At the r²SCAN on r²SCAN+rVV10 geometries level, a surface Ta atom (bonded to 6 O, and to O of the adsorbate; 3.7 Å below the adsorbate-free surface's top heavy atom) beside the adsorbed product of the step O-Hf(C5H5)(NMe2)2* + H2O → O-Hf(C5H5)(NMe2)(OH)* + HNMe2 (earlier: HfCp(NMe2)3 binds at O-H and loses NMe2 as HNMe2) on amorphous Ta2O5 with 4.7 OH per nm² (coverage 0.79 per nm²) (remark: one small patch, and a learned potential made the glass; the surface is metastable, as it has a lower form; the product may have lower forms) shows a Bader charge of Ta (ground state) of 2.93 e and a Bader charge of Ta (with the core hole, counting its charge) of 2.81 e.

At the DFT-r2SCAN level, an O atom (bonded to 1 In, 1 Ga and 1 Zn; 3.92 Å from the defect) at an O vacancy (charge 0; the missing O was bonded to 2 In and 2 Zn; nearest metals In at 1.7 Å, Zn at 1.7 Å, In at 2.4 Å, Zn at 2.7 Å and Zn at 3.1 Å) in amorphous In-Ga-Zn oxide (In:Ga:Zn = 5:1:6) (remark: not checked against measurements; a learned potential made the glass; with the core hole its sign may differ) shows an initial-state O 1s binding-energy shift (relative to its element's mean in the defect-free film) of -0.24 eV and an initial-state O 1s binding-energy shift (relative to the same atom without the defect) of 0.05 eV.

According to RPBE//rev-vdW-DF2, the reaction AlH(CH3)Cl* → Al(CH3)Cl* + H* on Al/Cu-terminated θ-CuAl2(101) (remark: this method puts whole depositions too far uphill) has a reaction energy (each species adsorbed separately) of -0.16 eV.

At the DFT-HSE06 level, Zr on Si's site near the interface of Hf0.5Zr0.5O2/SiO2 on Si(001) (0.8 Å into the amorphous SiO2 from interface 3, the second interface of SiO2 with Hf0.5Zr0.5O2, at a site bonded to 4 O, Fermi level at the VBM of Si, against hcp Zr and Si) (remark: one site in one model; a hybrid's energy for a metal is a doubtful reference; not checked against measurements) shows a formation energy (charge 0) of -0.30 eV.

At the PBEsol on rescaled r²SCAN geometries level, I bound to the Pt vacancy in platinum dialuminide (Fm-3m) (I at a site neighboring 8 Al) (remark: not checked against measurements; the lowest interstitial has a host atom off its site, which may take a high barrier to reach; in the undisturbed crystal it would dissolve less, bind to vacancies much more strongly and perhaps move faster) shows a binding energy of interstitial I to the vacancy (positive if they attract, without zero-point energy) of 2.32 eV and a binding energy of interstitial I to the vacancy (positive if they attract, with zero-point energy from r2SCAN) of 2.32 eV.

At the DFT-r2SCAN level, Ge on Si's site next to interstitial Li in diamond cubic Si (Fd-3m) (charge +1, C3v symmetry, atom: the defect's Li, with 1 Ge and 9 Si as neighbours) shows an on-site force constant (stiffest axis, with all other atoms held) of 4.15 eV/Å², an on-site force constant (middle axis, with all other atoms held) of 3.97 eV/Å² and an on-site force constant (softest axis, with all other atoms held) of 3.94 eV/Å².

At the PBEsol on rescaled r²SCAN geometries level, Cl bound to the Ti vacancy in Ti₂AlC (P6₃/mmc) (Cl coordinated by 3 Ti, one Al displaced from its lattice site onto the Ti sublattice, vacancy formation energy included, Cl from HCl releasing H₂, elemental Ti reference) (remark: not checked against measurements) shows a solution energy (without zero-point energy) of 2.44 eV and a solution energy (with zero-point energy from r2SCAN) of 2.43 eV.

At the DD-PBE0 on HSE06 geometries level, Br incorporated on the O sublattice (Br(O)) in monoclinic hafnium oxide (charge +2, spin 1/2, on the O site with 3 Hf at a mean 2.08 Å, about C1 symmetry, nucleus: O with 3 Hf at 2.08 to 2.14 Å, 5.29 Å from the atom with the most spin) (remark: this charge is never the stable one) shows an isotropic ¹⁷O hyperfine coupling a of -5.18 MHz, an axial ¹⁷O hyperfine coupling b (A∥ = a + 2b) of -3.94 MHz, a quadrupole coupling eQVzz/h of ¹⁷O of 2.23 MHz and a net spin on the atom (in its Voronoi cell) of 0.025 electrons.

At the DFT-HSE06 level, a vacant N site next to C incorporated on the B sublattice (Va(N)–C(B)) in h-boron nitride (P6₃/mmc) (at the measured lattice, charge -1, spin 1/2, about C1 symmetry, nucleus: B with 2 N at 1.41 to 1.45 Å and 1 C at 1.55 Å, 1.55 Å from the atom with the most spin) (remark: this charge is never the stable one) shows a quadrupole coupling eQVzz/h of ¹¹B of 4.00 MHz, a field-gradient asymmetry η of 0.20, a net spin on the atom (in its Voronoi cell) of 0.070 electrons, a net s spin on the atom (in its PAW sphere) of -0.002 electrons and a net p spin on the atom (in its PAW sphere) of 0.023 electrons.

According to BEEF-vdW on rescaled rev-vdW-DF2 geometries, inward diffusion of H at the Ru(0001) surface (the most weakly bound atom of an adsorbed layer of 15.7 H atoms/nm² (9 per cell), with the others left on the surface, from its most stable site up to 2.15 Å deep to that 2.15 to 4.3 Å deep) (remark: not checked against measurements; not the effective barrier, as the route passes a lower minimum that would trap the atom) has an energy of the saddle point relative to the starting site (without zero-point energy) of 0.62 eV.

At the r²SCAN with half a core hole level, an O atom (neighbours Ga at 1.81 Å (which has 4 O), Zn at 1.91 Å (4 O), Zn at 2.01 Å (4 O)) in amorphous ternary oxide containing gallium and zinc in a mole ratio of 1 to 5 (undefected host, quenched structure no. 2, broadening width 1 eV, energies corrected to reproduce the experimental peak in ZnO) (remark: not checked against measurements; a learned potential made the glass) shows a peak cross-section of the O K-edge absorption (the only peak) of 1.44 Mb.

At the harmonic transition-state theory on RPBE//rev-vdW-DF2 level, the surface dissociation step H₂O₂(ad) → 2 OH(ad) on molybdenum(110) (remark: no saddle, as the path falls straight to the products; a reactant or product has no intact minimum) shows a log10 of the backward rate constant in s⁻¹ (300 °C, per site at unit coverages) of -27.7.

At the r²SCAN+rVV10 level, Sr (single atom) / free-standing pristine 1L GaSe (adatom at its adsorption site, supercell with 64 sheet atoms) shows a highest filled level relative to the vacuum (on the atom's side) of -3.99 eV and a lowest empty level relative to the vacuum (on the atom's side) of -2.39 eV.

According to ωB97M-V/SMD//B3LYP-D4, the first transition state in the aqueous cleavage of the Si-O bond of Si(OSiH3)2(O⁻)-OSiH3 (a cluster model of SiO2 in an alkali) by water (helped by H3PO4) (3 further explicit waters, etchant at 1 mol/L, associative path; at this point: Si-O forms) has a Si-O Wiberg bond order (bond to the leaving group) of 0.62, an intrinsic atomic orbital charge on the central Si of 1.88 e, an intrinsic atomic orbital charge on the leaving O of -1.02 e and a Si-O Wiberg bond order (forming bond) of 0.22.

At the RPBE//rev-vdW-DF2 level, the reaction SiH3CH3* → CH3* + SiH3* on Ni-terminated δ-Ni2Si(100) (axes b < a < c) precovered with 13.4 Si per nm² (1.05 nm² cell) (remark: not checked against measurements; the surface itself rearranges) shows a reaction energy (each species adsorbed separately) of -1.34 eV.

At the rev-vdW-DF2 level, the reaction Rh(C2H4)2(Cp)* → Rh(C2H4)2* + (Cp)* on Rh(111) precovered with 5.1 H per nm² (in-plane cell area 1.57 nm²) (remark: this method missed its lab check on clean surfaces' barriers; the path may rise further; only an estimate, as no saddle converged) shows an activation barrier from the adsorbed reactant of 0.73 eV.

At the LAK on r²SCAN geometries level, a Ga atom (bonded to 4 O; 3.49 Å from the defect) at interstitial H (charge -1; as a hydroxyl; nearest metals Ga at 2.4 Å, Ga at 2.6 Å, Ga at 2.9 Å, Zn at 3.0 Å and Ga at 3.1 Å) in amorphous Ga-Zn oxide (Ga:Zn = 2:1) (remark: such values missed their lab check; a learned potential made the glass; metals trap two of the electrons) shows a quadrupole coupling C_Q of ⁷¹Ga of -17.5 MHz.

According to DFT-r2SCAN, Co replacing Ti at the coherent interface between C54-TiSi₂(001) and O-terminated α-quartz SiO₂(0001) (area per solute 0.59 nm², commensurate at 1:1 surface cells, twist angle of 0.1°, in-plane strains of -2.9% and -3.4% in SiO₂, lattice axes labelled a < b < c) (remark: not checked against measurements; an idealized interface, with no sites tried inside the SiO2) has a segregation energy from a substitutional site in bulk TiSi2 (negative if bound) (most stable site) of -1.07 eV.

According to DFT-PBEsol, (Pb + Ta)-doped rutile TiO₂ (16-f.u. cell, Ti sites substituted with 1 Pb and 2 Ta) (lowest-energy configuration in the search, zero-stress geometry, symmetry P1, a ≤ b along the parent rutile axes) (remark: the same calculation in PBEsol on the r2SCAN+rVV10 structure missed its lab check; the rutile cell can't hold a distortion that may lower it; the gap is narrow, which makes responses unsure) has an optical permittivity along a of 7.24, an optical permittivity along b of 7.26 and an optical permittivity along c of 8.40.

At the rev-vdW-DF2 on r²SCAN+rVV10 geometries level, the reaction Ge-Se + NH3 → Ge-NH2 + H-Se of one molecule with one Ge-Se bond in amorphous GeSe2 (at one 2.4 Å bond picked as typical, with the attacked Ge bonded to 4 Se, and the leaving Se to 2 Ge at an angle of 101° to the bond) (remark: barely checked against measurements; a learned potential made the glass; probably about 0.2 eV too low, to judge by coupled cluster on molecules; the highest of 2 saddles; a higher saddle may lie on the way) shows a transition-state energy (relative to the free gas and the empty glass) of 1.41 eV and an activation barrier (from the molecule's lowest state beside the bond) of 1.10 eV.

According to LAK on r²SCAN geometries, an O atom (bonded to 4 In; 3.93 Å from the defect) at interstitial H (charge +1; as a hydroxyl; nearest metals In at 2.4 Å, In at 2.6 Å, In at 2.6 Å, In at 2.8 Å and In at 2.9 Å) in amorphous ternary oxide containing indium and gallium in a mole ratio of 3 to 1 (remark: such values missed their lab check; a learned potential made the glass) has a quadrupole coupling C_Q of ¹⁷O of -2.58 MHz.

At the DFT-r2SCAN level, a free-standing [110] nanowire (d = 1.54 nm) of tantalum (Im-3m) (48 atoms/cell, 300 K, I ∥ wire axis) (remark: not checked against measurements; magnetic here, unlike the bulk, perhaps spuriously; functionals differ widely on its moments) shows a ballistic conductance of 9.01 G₀, a ballistic conductance per cross-sectional area of 0.376 ×10¹⁵ S/m², a ratio to the bulk's ballistic conductance per area of 0.221, a ratio to the bulk's conductivity (at the same constant relaxation time) of 0.0678 and a share of the ballistic conductance in the better-conducting spin channel of 50 %.

At the DFT-r2SCAN level, an O atom (bonded to 1 In and 2 Ga; 3.45 Å from the defect) at an O vacancy (charge +2; the missing O was bonded to 2 In, 1 Ga and 1 Zn; nearest metals Zn at 2.3 Å, In at 2.5 Å, In at 2.7 Å, Ga at 2.9 Å and In at 3.1 Å) in a-In–Ga–Zn–O with cation ratio In:Ga:Zn = 3:1:1 (remark: not checked against measurements; a learned potential made the glass; without the cell's charged background, about 0.2 eV higher per unit of positive charge; with the core hole its sign may differ) shows an initial-state O 1s binding-energy shift (relative to its element's mean in the defect-free film) of 0.26 eV and an initial-state O 1s binding-energy shift (relative to the same atom without the defect) of 0.24 eV.

According to RPBE//rev-vdW-DF2, Al(CH3)2Cl adsorbed on Al-terminated Ni2Al3(10-11) (remark: the same calculation in rev-vdW-DF2 missed its lab check) has an adsorption energy (negative if bound) of -0.93 eV and a formation energy (against Al(s), CH4(g), HCl(g) and H2(g)) of -0.68 eV.